First-principles data

We ran r2SCAN on Pd<sub>Zn</sub> in beta-ZnMoO<sub>4</sub> (substitution level 1/4) and found that its total magnetic moment per cell is 2 μ_B and its largest local magnetic moment (spin contribution) is 1.245 μ_B. We ran PBEsol on neutral V<sub>Ba</sub> in double perovskite Ba<sub>2</sub>ZnReO<sub>6</sub> (supercell size: 40 atoms) (remark: doubtful: the moment doesn't fit the electron count, so bands are partly filled on this k-mesh) and found that its total magnetic moment per cell is 1.333 μ_B and its largest local magnetic moment (spin contribution) is 0.162 μ_B. When neutral V<sub>Zn</sub> in monoclinic SrZnC<sub>2</sub>N<sub>4</sub> (P2<sub>1</sub>/m) (supercell size: 32 atoms) is calculated with r2SCAN, the total magnetic moment per cell is 1.999 μ_B and the largest local magnetic moment (spin contribution) is 0.155 μ_B. We ran PBEsol on Nb<sub>La</sub> in delafossite LaCuO<sub>2</sub> (R-3m) (substitution level 1/8) (remark: doubtful) and found that its total magnetic moment per cell is 0.185 μ_B and its largest local magnetic moment (spin contribution) is 0.159 μ_B. We ran PBEsol on neutral V<sub>P</sub> (site 4 of 5) in orthorhombic In<sub>5</sub>GaP<sub>5</sub>As (Pmm2) (supercell size: 24 atoms) (remark: doubtful: the moment doesn't fit the electron count, so bands are partly filled on this k-mesh) and found that its total magnetic moment per cell is 0.527 μ_B and its largest local magnetic moment (spin contribution) is 0.062 μ_B. We ran PBEsol on neutral Vac<sub>Co</sub> (7-fold site) in tetragonal V<sub>4</sub>Co<sub>5</sub>Sb<sub>5</sub> (I-4) (supercell size: 28 atoms) and found that its total magnetic moment per cell is 0.992 μ_B and its largest local magnetic moment (spin contribution) is 0.325 μ_B. We ran r2SCAN on Ir substituting for Hf in tetragonal SrHfO3 (I4/mcm) (1 in 8) and found that its total magnetic moment per cell is 1 μ_B and its largest local magnetic moment (spin contribution) is 0.546 μ_B. When P<sub>S</sub> in orthorhombic MgCdSSe (Pmc2<sub>1</sub>) (substitution level 1/8) is calculated with PBEsol, the total magnetic moment per cell is 1 μ_B and the largest local magnetic moment (spin contribution) is 0.375 μ_B. When Be<sub>Sn</sub> in orthorhombic Cd<sub>2</sub>SnO<sub>4</sub> (substitution level 1/4) is calculated with r2SCAN+D3(BJ) (remark: doubtful: the cell isn't fully relaxed), the total magnetic moment per cell is 2 μ_B and the largest local magnetic moment (spin contribution) is 0.536 μ_B. We ran r2SCAN on neutral V<sub>Se</sub> (next to 1 Mn and 2 Sn) in a sheet of MnSnSe<sub>4</sub> (supercell size: 36 atoms) (remark: doubtful) and found that its total magnetic moment per cell is 18.44 μ_B. When Rh<sub>Te</sub> in trigonal InSiTe<sub>3</sub> (P-31m) (substitution level 1/18) is calculated with vdW-DF-cx, the total magnetic moment per cell is 0.996 μ_B and the largest local magnetic moment (spin contribution) is 0.493 μ_B. We ran r2SCAN+D4 on As<sub>Se</sub> (site 7 of 7) in rhombohedral Mg<sub>3</sub>Zn<sub>4</sub>Se<sub>7</sub> (R3m) (substitution level 1/21) and found that its total magnetic moment per cell is 1 μ_B and its largest local magnetic moment (spin contribution) is 0.419 μ_B. When Sn substituting for As (site 3 of 3) in Ga2Al4P3As3 (Pm) (1 in 6) is calculated with PBEsol (remark: doubtful: the moment doesn't fit the electron count, so bands are partly filled on this k-mesh), the total magnetic moment per cell is 0.553 μ_B and the largest local magnetic moment (spin contribution) is 0.131 μ_B. When neutral V<sub>P</sub> (site 1 of 4) in rhombohedral In<sub>7</sub>GaP<sub>4</sub>As<sub>4</sub> (R3m) (supercell size: 48 atoms) is calculated with HSE06 (remark: doubtful), the total magnetic moment per cell is 1 μ_B. We ran rVV10 on Se<sub>Br</sub> (site 1 of 4) in orthorhombic MoBr<sub>3</sub> (Pmmn) (substitution level 1/24) and found that its total magnetic moment per cell is 1 μ_B and its largest local magnetic moment (spin contribution) is 1.772 μ_B. We ran r2SCAN+D3(BJ)-ATM on Cu<sub>Ge</sub> in cubic In<sub>2</sub>Ge<sub>2</sub>O<sub>7</sub> (Fd-3m) (substitution level 1/8) and found that its total magnetic moment per cell is 1 μ_B and its largest local magnetic moment (spin contribution) is 0.483 μ_B. We ran LDA on Al<sub>Sn</sub> (site 2 of 2) in cubic SnF<sub>3</sub> (Fm-3m) (substitution level 1/8) (remark: doubtful) and found that its total magnetic moment per cell is 0.004 μ_B and its largest local magnetic moment (spin contribution) is 0.002 μ_B. We ran PBEsol+D3(BJ) on Sb<sub>Se</sub> (site 2 of 2) in monoclinic Mg<sub>2</sub>Cd<sub>2</sub>Se<sub>3</sub>Te (C2) (substitution level 1/12) (remark: doubtful) and found that its total magnetic moment per cell is 0.328 μ_B and its largest local magnetic moment (spin contribution) is 0.160 μ_B. We ran PBEsol on Al<sub>Ge</sub> in cubic Ba<sub>2</sub>ZrGeO<sub>6</sub> (Fm-3m) (substitution level 1/4) (remark: doubtful) and found that its total magnetic moment per cell is 0.296 μ_B and its largest local magnetic moment (spin contribution) is 0.026 μ_B. We ran PBEsol on Se substituting for Br in NaIBr2 (P63/mmc) (1 in 16) and found that its total magnetic moment per cell is 1 μ_B and its largest local magnetic moment (spin contribution) is 0.291 μ_B. When Cl<sub>Se</sub> (next to 1 In and 3 Zn) in rhombohedral Zn<sub>3</sub>InAlSe<sub>6</sub> (R3) (substitution level 1/18) is calculated with LDA (remark: doubtful: the moment doesn't fit the electron count, so bands are partly filled on this k-mesh), the total magnetic moment per cell is 0.875 μ_B and the largest local magnetic moment (spin contribution) is 0.327 μ_B. When Sb<sub>Si</sub> in trigonal Sc<sub>3</sub>MnAl<sub>3</sub>Si<sub>2</sub> (P31m) (substitution level 1/6) is calculated with PBEsol (remark: not the ground state; doubtful), the total magnetic moment per cell is 3.393 μ_B. We ran TASK on Cd<sub>In</sub> (site 2 of 2) in monoclinic In<sub>2</sub>B<sub>5</sub>N<sub>7</sub> (Cm) (doped with 16.7% cadmium) (remark: doubtful) and found that its total magnetic moment per cell is 0.333 μ_B and its largest local magnetic moment (spin contribution) is 0.049 μ_B. When neutral Ga<sub>Si</sub> (site 2 of 2) in rhombohedral CuGaSi<sub>2</sub>O<sub>6</sub> (R3) (supercell size: 40 atoms) is calculated with PBEsol, the total magnetic moment per cell is 1 μ_B and the largest local magnetic moment (spin contribution) is 0.223 μ_B. We ran optPBE-vdW on neutral V<sub>O</sub> (next to 1 In, 1 Mo and 1 Sb) in orthorhombic MoIn<sub>2</sub>SbO<sub>8</sub> (Cmmm) (supercell size: 24 atoms) (remark: not the ground state; doubtful: the moment doesn't fit the electron count, so bands are partly filled on this k-mesh) and found that its total magnetic moment per cell is 0.994 μ_B and its largest local magnetic moment (spin contribution) is 0.649 μ_B. We ran r2SCAN+D3(BJ)-ATM on N<sub>O</sub> (site 3 of 4) in monoclinic SrZrGe<sub>2</sub>O<sub>7</sub> (C2) (substitution level 1/21) and found that its total magnetic moment per cell is 1 μ_B and its largest local magnetic moment (spin contribution) is 0.659 μ_B. When S<sub>P</sub> (next to 1 Al and 3 In) in trigonal InAl<sub>3</sub>P<sub>2</sub>As<sub>2</sub> (P3m1) (substitution level 1/18) is calculated with r2SCAN+rVV10 (remark: doubtful), the total magnetic moment per cell is 0.474 μ_B and the largest local magnetic moment (spin contribution) is 0.007 μ_B. When a neutral Ga vacancy (8-fold site) in FeCo4Ga3 (P4/mmm) (32-atom cell) is calculated with r2SCAN+rVV10 (remark: doubtful), the total magnetic moment per cell is 21.21 μ_B. When Ti<sub>Al</sub> in chalcopyrite AgAlSe<sub>2</sub> (substitution level 1/10) is calculated with PBEsol, the total magnetic moment per cell is 0.986 μ_B and the largest local magnetic moment (spin contribution) is 0.776 μ_B. When I<sub>Te</sub> (next to 3 In, 2 Pb and 1 Th) in monoclinic ThIn<sub>2</sub>PbTe<sub>4</sub> (P2/m) (substitution level 1/16) is calculated with r2SCAN (remark: doubtful: the moment doesn't fit the electron count, so bands are partly filled on this k-mesh), the total magnetic moment per cell is 0.834 μ_B and the largest local magnetic moment (spin contribution) is 0.165 μ_B. We ran PBEsol+SOC on P<sub>O</sub> (2-fold site) in alpha-V<sub>2</sub>O<sub>5</sub> (doped with 10% phosphorus) and found that its total magnetic moment per cell is 1 μ_B, its largest local magnetic moment (spin contribution) is 0.387 μ_B and its maximum absolute local orbital moment is 0.001 μ_B. We ran B3LYP on neutral As<sub>Ga</sub> (site 1 of 6) in orthorhombic Ga<sub>8</sub>As<sub>5</sub>Sb<sub>3</sub> (Pmm2) (supercell size: 32 atoms) (remark: doubtful) and found that its total magnetic moment per cell is 0.250 μ_B and its largest local magnetic moment (spin contribution) is 0.040 μ_B.